First-principles data

At the r2SCAN level, V$_{4}$CrRh [P4$_{2}$/mmc, tetragonal] shows a mass density of 7.53 g/cm3, an energy above the convex hull of competing phases of 65 meV/atom, a cohesion energy of 4.79 eV/atom and an electronic DOS g(E$_{F}$) of 0.80 per eV per atom.
According to r2SCAN, GeNbO$_{4}$ [Cc, monoclinic] has a mass density of 5.38 g/cm3, an energy above the convex hull of competing phases of 52 meV/atom and a cohesion energy of 5.93 eV/atom.
At the r2SCAN level, Sr3Mo2Al3 [Pmmn] shows a mass density of 3.79 g/cm3 and a cohesion energy of 3.59 eV/atom.
According to r2SCAN, Zr2GeO2 [Cmcm] has a mass density of 6.34 g/cm3, an energy above the convex hull of competing phases of 112 meV/atom, a cohesion energy of 6.67 eV/atom and an electronic DOS g(E$_{F}$) of 0.17 per eV per atom.
At the r2SCAN level, FrWCl7 [P-1] shows a mass density of 4.01 g/cm3 and an energy above the convex hull of competing phases of 18 meV/atom.
According to r2SCAN, ScFe$_{3}$Co$_{2}$ [P6/mmm, hexagonal] has a mass density of 6.70 g/cm3, an energy above the convex hull of competing phases of 147 meV/atom, a cohesion energy of 4.67 eV/atom and an electronic DOS g(E$_{F}$) of 0.56 per eV per atom.
According to r²SCAN+rVV10, Sn3O5Te [P21] has a mass density of 6.47 g/cm3, an energy above the convex hull of competing phases of 33 meV/atom, a cohesion energy of 4.64 eV/atom and an electronic DOS g(E$_{F}$) of 0.02 per eV per atom.
According to r²SCAN+U+rVV10, NiW$_{2}$O$_{7}$ [Pnna, orthorhombic] has a mass density of 7.95 g/cm3 and an energy above the convex hull of competing phases of 69 meV/atom.